First-principles data

ZnGe in Cmc2_1
functional: r²SCAN
calculated band gap: 0.0 eV